Formula; Space group; System; Theory; Density of states within about 0.2 eV of the Fermi energy [states/eV per atom]
Hf2Pd3Ag; P4mm; (110) surface, 4.8 Å film; PBEsol; 0.674